Simulation summary

formula; symmetry; theory; magnetic moment [μ_B/atom]
BaMg2P2; P-3m1, no. 164; r²SCAN0; 0.0